Calculated properties

Compound; Symmetry; System; Theory; Remark; Workfunction [eV]
Hf₂TaSSe₅; -; neutral Hf-site vacancy (next to 2 S and 4 Se) in a sheet, 27-atom cell; optB88-vdW; doubtful; 5.93
Ba₃AuAg₃; #12; (100)-oriented surface, 11.2 Å film; DFT-PBEsol; -; 2.45